With DFT (r2SCAN), we obtain for the marcasite-type FeSe2(100) surface [Pnnm, orthorhombic] (16.5 Å thick film) a mean distance to the nearest neighbour of 2.330 Å, a distance between the film's outermost nuclei of 16.32 Å and a shortest distance between two atoms of 2.244 Å.
With r2SCAN+D3(BJ), we obtain for a sheet of SnGeS2Se2 [P2/m] (1 layer) an ionization energy of 6.08 eV.
Calculations on Y2ScAlN4 [P2/m] with r2SCAN0 yield a computed band gap of 2.31 eV.
Calculations on the KAlF4(100) surface [I-4m2, tetragonal] (7.3 Å thick film) with PW91 yield an ionization energy of 9.02 eV.
Calculations on TaRuNiAl [P4mm, tetragonal] with PET-OMat-S (machine-learned potential) yield a lowest optical phonon at the zone centre (negative if imaginary) of 131.9 cm⁻¹.
With HSE06@PBE, we obtain for the LiCa4GaAs4(010) surface [Cm, monoclinic] (6.4 Å thick film) an ionization energy of 3.96 eV.
Calculations on Pt2CuAl6 [P-3m1, trigonal] with DFT-PBEsol yield an energy of formation of -0.63 eV/atom.
Calculations on Mo3Al [Immm, orthorhombic] with PW91 yield a density of states within about 0.2 eV of the Fermi level of 0.776 states/eV per atom and a mean Fermi velocity of 3.675 10⁵ m/s.